amorphous Ga-Zn mixed oxide with a molar Ga-to-Zn ratio of 1:5, Zn atom (bonded to 4 O; 2.64 Å from the defect) at an O vacancy (charge +2; the missing O was bonded to 4 Zn; nearest metals Zn at 2.0 Å, Zn at 2.2 Å, Zn at 2.6 Å, Zn at 2.9 Å and Zn at 3.3 Å) by r²SCAN (remark: not checked against measurements; a learned potential made the glass; without the cell's charged background, about 0.2 eV higher per unit of positive charge; with the core hole its sign may differ) → Zn 1s XPS binding energy shift (initial-state approximation) referenced to the mean of all Zn sites in the defect-free film 0.18 eV, initial-state Zn 1s core-level binding energy shift relative to the same atom in the defect-free structure 0.14 eV
amorphous Ga-Zn mixed oxide with a molar Ga-to-Zn ratio of 1:2, Zn atom (bonded to 4 O; 3.54 Å from the defect) at interstitial H (charge -1; as H on metal; nearest metals Zn at 1.6 Å, Zn at 1.8 Å, Ga at 3.2 Å, Ga at 3.4 Å and Zn at 3.5 Å) by r²SCAN (remark: not checked against measurements; a learned potential made the glass; usually not the lowest form at this charge; includes a lasting rearrangement of the glass; without the cell's charged background, about 0.2 eV higher per unit of positive charge; with the core hole its sign may differ) → Zn 1s XPS binding energy shift (initial-state approximation) referenced to the mean of all Zn sites in the defect-free film -0.17 eV, initial-state Zn 1s core-level binding energy shift relative to the same atom in the defect-free structure -0.17 eV
amorphous In-Zn mixed oxide with a molar In-to-Zn ratio of 1:5, Zn atom (bonded to 4 O; 3.86 Å from the defect) at an O vacancy holding one H (charge +1; as H on metal; the missing O was bonded to 4 Zn; nearest metals Zn at 1.9 Å, Zn at 2.0 Å, Zn at 2.1 Å, Zn at 2.1 Å and Zn at 3.5 Å) by r²SCAN (remark: not checked against measurements; a learned potential made the glass; without the cell's charged background, about 0.2 eV higher per unit of positive charge; with the core hole its sign may differ) → Zn 1s XPS binding energy shift (initial-state approximation) referenced to the mean of all Zn sites in the defect-free film 0.05 eV, initial-state Zn 1s core-level binding energy shift relative to the same atom in the defect-free structure 0.15 eV
amorphous In-Zn mixed oxide with a molar In-to-Zn ratio of 1:2, Zn atom (bonded to 4 O; 3.97 Å from the defect) at an O vacancy holding one H (charge +1; as H on metal; the missing O was bonded to 4 Zn; nearest metals Zn at 1.9 Å, Zn at 1.9 Å, Zn at 2.4 Å, Zn at 3.1 Å and Zn at 3.2 Å) by r²SCAN (remark: not checked against measurements; a learned potential made the glass; without the cell's charged background, about 0.2 eV higher per unit of positive charge; with the core hole its sign may differ) → Zn 1s XPS binding energy shift (initial-state approximation) referenced to the mean of all Zn sites in the defect-free film -0.07 eV, initial-state Zn 1s core-level binding energy shift relative to the same atom in the defect-free structure -0.01 eV
amorphous In-Zn mixed oxide with a molar In-to-Zn ratio of 1:3, Zn atom (bonded to 4 O; 2.74 Å from the defect) at interstitial H (charge -1; as H on metal; nearest metals Zn at 1.6 Å, Zn at 2.4 Å, Zn at 2.4 Å, Zn at 2.7 Å and Zn at 3.2 Å) by r²SCAN (remark: not checked against measurements; a learned potential made the glass; usually not the lowest form at this charge; includes a lasting rearrangement of the glass; without the cell's charged background, about 0.2 eV higher per unit of positive charge; with the core hole its sign may differ) → Zn 1s XPS binding energy shift (initial-state approximation) referenced to the mean of all Zn sites in the defect-free film 0.24 eV, initial-state Zn 1s core-level binding energy shift relative to the same atom in the defect-free structure -0.02 eV